Within HSE06+SOC, a Mg0.5625Hg0.4375S/Al0.1875Ga0.8125P0.5625Sb0.4375 heterostructure grown on Mg0.5625Hg0.4375S(110) is found to have a computed E$_{g}$(Al$_{0.1875}$Ga$_{0.8125}$P$_{0.5625}$Sb$_{0.4375}$) of 1.474 eV.

a Ga$_{0.75}$Al$_{0.25}$N/Al$_{0.625}$In$_{0.375}$N heterostructure grown on ZnO(0001) was studied in HSE06+SOC (remark: the electron barrier from the first layer into the second missed its lab check), where its computed E$_{g}$(Al0.625In0.375N) equals 2.892 eV.